Q: What does GGA-PBEsol give for FeCuAl [#129] (AFM ↑↑↓↓) (remark: doubtful)?
A: The energy relative to the parallel start is 134.1 meV per Fe atom.